Calculated properties

With HSE12s, we obtain for Sn4Se3S3 (space group P2/m, No. 10) a density of states N(E) averaged over approximately EF ± 0.4 eV of 0.312 states/eV per atom.
With vdW-DF-cx, we obtain for NiSi2 (space group Fm-3m, No. 225) a density of states N(E) averaged over approximately EF ± 0.4 eV of 0.272 states/eV per atom.
Calculations on MnCeSi (space group P4/nmm, No. 129) with HSE06 yield a density of states N(E) averaged over approximately EF ± 0.4 eV of 0.720 states/eV per atom.
Calculations on CGe9Si2 (space group P3m1, No. 156) with HSE06 yield a density of states N(E) averaged over approximately EF ± 0.4 eV of 0.051 states/eV per atom.
Calculations on diamond cubic Pb with PBEsol+D3(BJ) yield a density of states N(E) averaged over approximately EF ± 0.4 eV of 0.306 states/eV per atom.
With r2SCAN, we obtain for Au2Pt4CdMg5 (space group I4/mmm, No. 139) a density of states N(E) averaged over approximately EF ± 0.4 eV of 0.243 states/eV per atom.
With LDA, we obtain for Pd3TiSc2 (space group P2/m, No. 10) a density of states N(E) averaged over approximately EF ± 0.4 eV of 0.992 states/eV per atom.
Calculations on AlWMoTi3 (space group I4/mmm, No. 139) with r2SCAN+rVV10 yield a density of states N(E) averaged over approximately EF ± 0.4 eV of 0.954 states/eV per atom.
With TM, we obtain for In3SbSe2 (space group Fmmm) a density of states N(E) averaged over approximately EF ± 0.4 eV of 0.333 states/eV per atom.
Calculations on TaCa3O4 (space group P2/c, No. 13) with TM yield a density of states N(E) averaged over approximately EF ± 0.4 eV of 0.155 states/eV per atom.
With r2SCAN+SOC, we obtain for SnRh2Ti (space group Fmmm, No. 69) a density of states N(E) averaged over approximately EF ± 0.4 eV of 0.549 states/eV per atom.
Calculations on V6GeSn5 (space group P3m1, No. 156) with PBEsol (remark: doubtful) yield a density of states N(E) averaged over approximately EF ± 0.4 eV of 0.838 states/eV per atom, a spin polarization near the Fermi level of -4.81 % and a max. atomic spin moment ms of 1.353 μ_B.
With r2SCAN, we obtain for Al3Fe2Mn (space group Cmmm, No. 65) (on the lattice of MnFe2Ga3) a density of states N(E) averaged over approximately EF ± 0.4 eV of 0.430 states/eV per atom, a Γ-point frequency of the computational cell's topmost phonon branch of 377.6 1/cm and a max. atomic spin moment ms of 3.164 μ_B.
With PBEsol, we obtain for Sn6AuNi5 (space group R-3, No. 148) (-1.5% biaxial strain in the (0001) plane) a density of states N(E) averaged over approximately EF ± 0.4 eV of 0.474 states/eV per atom, a ΔE vs. the undeformed cell of 4.574 meV/atom and an average in-plane normal stress (+ tensile, − compressive) of -2.747 GPa.
Calculations on Co3Y2Ge (space group R-3m, No. 166) with HSE06 yield a density of states N(E) averaged over approximately EF ± 0.4 eV of 0.493 states/eV per atom, a VRH shear modulus G of 47.37 GPa, a Hill-averaged Young's modulus of 126.8 GPa, a C11 of 223.0 GPa, a C12 of 61.22 GPa and a C13 of 94.28 GPa.
Calculations on NiRhCoAl (space group Pmmm, No. 47) with N12 yield a density of states N(E) averaged over approximately EF ± 0.4 eV of 1.304 states/eV per atom, a spin polarization near the Fermi level of -30.07 % and a max. atomic spin moment ms of 1.110 μ_B.